{"formula": "K2AgSb", "sg": "Cmcm, No. 63", "case": "uniaxially strained by -0.75% along [100]", "xc": "r2SCAN", "lowest zone-center optical phonon frequency (negative if imaginary) [cm-1]": 55.77, "average ε_∞": 6.492, "long-wavelength refractive index n_∞ averaged over polarisation directions": 2.548}
{"formula": "In3BN4", "sg": "P-43m, No. 215", "xc": "PET-OMat-S (machine-learned potential)", "lowest zone-center optical phonon frequency (negative if imaginary) [cm-1]": 121.1}
{"formula": "TiSi2-type titanium digermanide", "case": "under biaxial strain of +1% in the (001) plane", "xc": "LDA (VWN)", "density of electronic states g(E) within roughly 0.2 eV on either side of the Fermi level [states/eV per atom]": 0.373}
{"formula": "Pd2Ag2Al", "sg": "I4/mmm, No. 139", "xc": "MS-PBEl", "density of electronic states g(E) within roughly 0.2 eV on either side of the Fermi level [states/eV per atom]": 0.259}